First-principles data

## TiZrHf2O8 (Amm2, orthorhombic)
r²SCAN results
calculated Eg (direct): 3.269 eV